Calculated properties

Compound & Space group & Case & Functional & Remark & ΔHf [eV atom⁻¹] \\
\hline
Hf2RuPt & Pmmm & - & SevenNet-0 (machine-learned potential) & doubtful: it relaxed to a cell whose proportions differ from the given one's by over 8% & -0.9 \\
K₂Ge₂Se₅ & No. 14 & - & MACE-MPA-0 (machine-learned potential) & - & -0.7 \\
Ba₄N₂BrI & No. 166 & - & PBEsol & doubtful: two programs disagree under PBEsol & -1.3 \\
Pd₇PbP₂ & No. 139 & - & r²SCAN & - & -0.4 \\
ZnSn₂Se₃ & No. 71 & - & PBEsol & - & -0.4 \\
Cs2AuAs & Cmcm & - & SG4 & - & -0.4 \\
Co₃Ga₂Al & No. 139 & ordered, space group I4/mmm, 56% unlike pairs & PBEsol & - & -0.4 \\
SnClI & No. 62 & - & rev-vdW-DF2 & - & -1.0 \\
Sc₆HfGeN & No. 216 & - & LDA & doubtful: it includes the strain energy of another functional's geometry & -0.7 \\
In₃SiSn₄ & No. 65 & - & PET-OMAD-S (machine-learned potential) & doubtful & 0.1 \\
Ag₂ZnGa₂S₅ & No. 8 & - & PET-MAD-S 1.6 (machine-learned potential) & - & -0.7 \\
Ti₄AlSn & No. 187 & - & vdW-DF3-opt1 & - & -0.3 \\
MgMn₄S₃Se₂ & No. 160 & - & PBEsol & not the ground state & -0.5 \\
BaWN3 & C2/m & - & r²SCAN & - & -0.8 \\
ZrNbRu₂Co₂ & No. 44 & - & r²SCAN & - & -0.1 \\
C₁₄H₁₀Al₂Cl₄O₄ & No. 2 & - & rVV10 & - & -0.7 \\
Ag6O2ClBr & Cmmm & - & MACE-MPA-0 (machine-learned potential) & doubtful & -0.2 \\
TiWCSi & No. 160 & - & PBEsol & - & -0.4 \\
Ni₃Co₄Ag & No. 8 & - & PBEsol & - & 0.1 \\
NaBaSnNbO6 & F-43m & - & LDA & doubtful: it includes the strain energy of another functional's geometry & -2.7 \\
LaSr₃Pd & No. 107 & - & PET-MAD-S 1.6 (machine-learned potential) & - & -0.2 \\
InGaAl₃Sb₅ & No. 160 & ordered, space group R3m, 21% unlike pairs & r²SCAN & - & -0.2 \\
SrRu₂Ge₂ & No. 139 & - & LDA & - & -0.5 \\
Ca₂Ir₂Al & No. 71 & - & SCAN & doubtful: it includes the strain energy of another functional's geometry & -0.7 \\
InCuAl₂O₄ & No. 187 & - & MACE-MPA-0 (machine-learned potential) & - & -2.2 \\
Ti₃SbO₂ & No. 164 & - & r2SCAN+rVV10 & - & -1.8 \\
HfZrTiSe₆ & No. 8 & - & LDA & doubtful: it includes the strain energy of another functional's geometry & -1.3 \\
AgCo₂GaTe₄ & No. 121 & - & PBEsol & not the ground state; doubtful & 0.0 \\
ScTi₄Tl₅ & No. 123 & - & TM & doubtful: it includes the strain energy of another functional's geometry & 0.0 \\
Pt₃AlNi₄ & No. 25 & - & AM05 & doubtful: it includes the strain energy of another functional's geometry & -0.3 \\
Co₃RuNi₄Si₄ & No. 2 & - & SevenNet-l3i5 (machine-learned potential) & doubtful: it relaxed to a cell whose proportions differ from the given one's by over 8% & -0.5 \\
Re₄Fe₇RhSi₄ & No. 215 & - & PBEsol & - & -0.1 \\